With r2SCAN, we obtain for CoFe3Ni (space group Cmcm) a mean atomic volume of 11 Å³ per atom.

Calculations on C3Si2Zr (space group Pmm2) with PBEsol yield a softest optical mode frequency at q = 0 (negative if unstable) of 89.60 cm^-1.

As measured, AlAu2 (phase not stated) has a band gap of 0 eV (metallic, no gap). With HSE06, we obtain for AlAu2 (space group P21/m) a calculated E_gap of 0.0 eV.

Calculations on AgCaSe4SrY (space group P2/m) (biaxial ε∥ = +0.8%, (001) plane) with PBEsol (remark: without LO-TO splitting) yield a highest optical phonon frequency at Γ of 226 cm^-1.

With PET-OMat-S (machine-learned potential), we obtain for B2Co (space group Pmmn) (remark: without LO-TO splitting) a highest optical phonon frequency at Γ of 794 cm^-1.

With HSE06, we obtain for Al3CaGe (space group Cm) a calculated E_gap of 0.0 eV.

Calculations on MnAlGe (space group I4mm) with r2SCAN yield a formation energy per atom of -0.1 eV per atom.

Calculations on AlCNSi (space group P3m1) (biaxial ε∥ = -2.4%, (0001) plane) with LDA yield an E(ε) − E(0) of 21.23 meV per atom and a mean in-plane stress (negative in compression) of -14.48 GPa.

With LDA, we obtain for Ca4Zn3HgAs4 (space group P1) (remark: doubtful: it includes the strain energy of another functional's geometry) an energy of mixing ΔE_mix (reference states: CaZnAs and CaHgAs, both in space group C2/m) of -5.860 meV per atom.

Calculations on MgScZr2 (space group I-4m2) with optPBE-vdW yield a calculated E_gap of 0.0 eV.

With PBEsol, we obtain for K3P2SbSr3 (space group P-62m) a calculated E_gap of 0.3 eV.

In the lab, unstrained LuO4V (I41/amd) shows a band gap of 3.8 eV (single crystal). Calculations on scheelite-type LuO4V (biaxial ε∥ = -1.2%, (110) plane) with TPSSh yield a calculated E_gap of 3.5 eV.

With PBEsol, we obtain for ordered In2S2Te0.5Se0.5 (space group Imm2) a shear modulus (VRH average) of 10.68 GPa, a Hill-averaged Young's modulus of 26.50 GPa, a frequency of the highest optical mode at Γ in the computed cell of 336.9 cm^-1, an energy of mixing ΔE_mix (reference states: In2S2Te and In2S2Se, both in space group I41md) of 1.000 meV per atom, a Poisson's ratio (Voigt–Reuss–Hill average) of 0.240 and a speed of sound (longitudinal, polycrystalline) of 2.702 km/s.

With vdW-DF-cx, we obtain for CoNi5 (space group Cmmm) a net spin moment of 0.8 μB per atom.

Calculations on CrMoV2 (space group F-43m) (biaxial ε∥ = -1.5%, (001) plane) with MS1 yield a density of states within about 0.2 eV of the Fermi energy of 0.842 states/eV per atom, an average vF of 5.048 10⁵ m/s, an E(ε) − E(0) of 8.085 meV per atom and a mean in-plane stress (negative in compression) of -6.662 GPa.

Calculations on Mo2Se6Ti (space group P3m1) (biaxial ε∥ = -1.5%, (0001) plane) with MS-B86bl yield a density of states within about 0.2 eV of the Fermi energy of 0.124 states/eV per atom.